Computed values

Crystal & Space group & Method & Lightness in the CIE L*a*b* color space & CIELAB a* (+ red, − green) & CIELAB b* & Chroma C* \\
\hline
Cu2SbTe & P-6m2 & r²SCAN & 88 & -4 & 13 & 13 \\
Sc$_4$PtSnO & #63 & r²SCAN & 75 & 2 & 5 & 5 \\
CaSc$_3$Se$_4$ & #123 & r²SCAN & 46 & 43 & 14 & 45 \\
FeRuRhGe & #216 & r²SCAN & 78 & 3 & -5 & 6 \\